DFT results

| formula | symmetry | system | functional | remark | result |
|---|---|---|---|---|---|
| Sc₂InAlO₆ | P6̄m2, no. 187 | same cell size and shape as Sc₂YAlO₆ | SCAN | - | average electron effective mass 0.56 m_0 |
| SnSc₂Se₄ | - | sheet | HSE06 hybrid DFT | doubtful | VBM depth below vacuum 6.26 eV |
| Ga4SeS3 | P3m1 | -1.6% biaxial strain in the (0001) plane | r2SCAN+D3(BJ) | - | calculated electronic band gap 1.85 eV |
| CsRbHfF6 | P3m1 | +3% uniaxial strain along [11-20] | DFT (PBE) | - | a-axis lattice constant 6.384 Å; cell length c 5.038 Å; crystal density 4.679 g/cm^3; average nearest-neighbor distance ⟨dNN⟩ 2.244 Å; shortest F–neighbor distance in the first coordination shell 2.015 Å; maximum distance from F to its first-shell neighbors 2.024 Å |
| CdNiCl₄ | C2/m, no. 12 | under uniaxial strain of -1.2% in the [010] direction | rVV10 | - | calculated electronic band gap 1.32 eV |
| CuGaSSe | P3̄m1, no. 164 | - | PBE+D3(BJ) | - | crystal density 4.952 g/cm^3; average nearest-neighbor distance ⟨dNN⟩ 2.384 Å; a-axis lattice constant 3.981 Å; cell length c 11.94 Å; average distance from the Cu site to its 4 nearest neighbors 2.340 Å |
| ordered Sn₀.₇₅Ge₀.₂₅O₂ | Pmm2, no. 25 | - | DFT (PBEsol) | - | E_form -1.74 eV per atom |
| TiPdAgIn | F4̄3m, no. 216 | under 4 GPa pressure | DFT (PBE) | - | mean atomic volume 17.1 Å³/atom |
| HfZrNb2O8 | P-4m2 | - | DFT (PBEsol) | doubtful | density of states N(E) averaged over approximately EF ± 0.4 eV 0.512 states/eV per atom |
| TiCoNi₂Al₄ | Pm, no. 6 | - | DFT (PBEsol) | - | average distance from the Al site to the atoms in its nearest-neighbour shell 2.661 Å |
| PbZrO3 | Amm2 | - | DFT-LDA | - | E_form -2.87 eV per atom |
| WSnHfSe₆ | P3m1, no. 156 | - | LAK | - | density of states N(E) averaged over approximately EF ± 0.2 eV 0.194 states/eV per atom |
| InGa₂Sb₃Te₉ | - | sheet | MACE-MPA-0 (machine-learned potential) | - | E_form -0.19 eV per atom |
| Pb2HfRuO6 | P4/mmm | at 9 GPa | MACE-MPA-0 (machine-learned potential) | - | mean atomic volume 13.0 Å³/atom |
| Li₂Cu₂NCl | Immm, no. 71 | (010) in-plane biaxial strain of +1.5% | PBE0 | - | calculated minimum direct band gap 3.420 eV |
| GeSi₂C₂ | R3m, no. 160 | - | r2SCAN+rVV10 | doubtful: it includes the strain energy of another functional's geometry | E_form 0.08 eV per atom |
| GeSi₂C₂Sn | Cm, no. 8 | under uniaxial strain of -1% in the [001] direction | PET-OMAD-S (machine-learned potential) | - | mean atomic volume 15.0 Å³/atom |
| Li₃PS₄ | I4̄2m, no. 121 | under uniaxial strain of +2% in the [110] direction | GW (G0W0@PBE) | - | calculated electronic band gap 4.53 eV |
| TiRuO₃ | Cc, no. 9 | - | DFT-LDA | - | calculated electronic band gap 0.78 eV |
| BaPbTi₂O₆ | P4/mmm, no. 123 | - | WC | - | calculated minimum direct band gap 1.925 eV |
| ordered Ge₀.₃₇₅Si₀.₆₂₅ | Amm2, no. 38 | - | DFT (PBE) | - | calculated minimum direct band gap 0.530 eV |
| Ta₂TiVC₄ | C2/m, no. 12 | under uniaxial strain of -1.2% in the [010] direction | DFT (PBE) | - | density of states N(E) averaged over approximately EF ± 0.2 eV 0.418 states/eV per atom; energy difference ΔE with respect to the unstrained lattice 2.325 meV/atom; applied uniaxial stress (σ > 0 for tension) -6.125 GPa |
| TiVO₄ | Pnc2, no. 30 | ε = -3% along [001], all other strain components zero | DFT (PBEsol) | - | magnetization M 0.17 Bohr magnetons per atom |
| NbSi₃C₂Ge₂ | P3m1, no. 156 | under 2 GPa pressure | DFT (PBEsol) | - | density of states N(E) averaged over approximately EF ± 0.4 eV 0.376 states/eV per atom |